## polar o-phase (Pca21) ZrO2 (010) film with 6 layers of metal ions and vacuum on both sides, polar axis c, 2×1 cell, bare, doped with 1 La for Zr and 1 interstitial H per 54 Å² cell, dopants in the middle layers
r2SCAN on r2SCAN+rVV10 geometries results
remark: not checked against measurements; the doped film is only metastable
ΔE_sol (host + hexagonal La2O3 + H2O → doped host + monoclinic ZrO2): -0.414 eV per La
size of the change in the vacuum-level discontinuity caused by doping: 0.56 eV

## a free-standing (010) film of 6 cation layers cut from polar orthorhombic (Pca21) Hf0.5Zr0.5O2, polar axis c, Hf and Zr in alternate planes, 2×1 cell, bare, doped with 2 La for Hf and 1 O vacancy per 53 Å² cell, dopants in the middle layers
LDA on r2SCAN+rVV10 geometries results
remark: not checked against measurements; the doped film is only metastable
solution energy (hexagonal La2O3 consumed, monoclinic HfO2 formed): -0.101 eV per La
size of the change in the vacuum-level discontinuity caused by doping: 0.60 eV